Formula	Case	Method	Largest Ni-Cl bond length inside the adsorbate [Å]
Ni(tmeda)Cl2 adsorbed on Al-terminated Ni2Al3(10-11)	tmeda: tetramethylethylenediamine	rev-vdW-DF2	2.54